| Compound | Method | Remark | Work function prior to adsorption of O2 [eV] |
|---|---|---|---|
| O2 on a single zinc adlayer on the (0001) face of osmium with 1/4 of a monolayer of chemisorbed oxygen | BEEF-vdW (Quantum ESPRESSO) | may be unconverged | 5.52 |
| O2 on adsorbate-free Ir(111) | the mean of r²SCAN and BEEF-vdW | may be unconverged | 5.63 |
| O2 on a single osmium adlayer on the (111) face of rhodium with 3/4 of a monolayer of chemisorbed oxygen | BEEF-vdW (Quantum ESPRESSO) | may be unconverged | 6.27 |